Simulation summary

compound, symmetry, system, method, remark, result
MgCdZn2O4, #65, "N-on-O substitution (next to 2 Cd, 2 Mg and 2 Zn), 1 in 16", PBEsol, -, net spin magnetisation per cell 1 μ_B; highest spin magnetic moment among all atomic sites 0.439 μ_B
Al4CO4, #36, "Co-on-Al substitution (site 3 of 3), 1 in 16", r2SCAN+rVV10, -, net spin magnetisation per cell 4 μ_B; highest spin magnetic moment among all atomic sites 2.736 μ_B
GeSe2, #122, "Nb-on-Ge substitution, 1 in 10", r2SCAN+rVV10, -, net spin magnetisation per cell 1 μ_B; highest spin magnetic moment among all atomic sites 0.574 μ_B
FeAl, #221, "Hg-on-Al substitution, 25% Hg", r2SCAN+rVV10, -, net spin magnetisation per cell 9.196 μ_B; highest spin magnetic moment among all atomic sites 2.509 μ_B
Ra2TeF2, #139, "Sb-on-Te substitution, 1 in 5", r2SCAN, -, net spin magnetisation per cell 1 μ_B
Sr2GeSe4, #40, "P-on-Se substitution (3-fold site), 1 in 16", PBEsol, -, net spin magnetisation per cell 1 μ_B; highest spin magnetic moment among all atomic sites 0.369 μ_B
MnPt3O8, -, "neutral O vacancy (next to 3 Pt) in a sheet, 36-atom cell", PBEsol, not the ground state, net spin magnetisation per cell 9 μ_B; highest spin magnetic moment among all atomic sites 2.594 μ_B
MgLa3AlS7, #173, "Cl-on-S substitution (site 3 of 3), 1 in 14", PBEsol, doubtful, net spin magnetisation per cell 0.298 μ_B; highest spin magnetic moment among all atomic sites 0.026 μ_B